formula & case & theory & isotopic shift Δν in the harmonic approximation (¹⁰B relative to ¹¹B at the B atom of the defect) [cm^-1] & ²⁸Si→³⁰Si isotope shift of the harmonic frequency for one Si atom 2.08 Å from the defect's B [cm^-1] \\
\hline
diamond cubic Si & B$_{Si}$-F$_{i}$, charge 0, C1 but nearly Cs symmetry, local vibrational mode: the 2nd highest of 4, shared by the defect's B and F & r2SCAN & 21.0 & -2.1 \\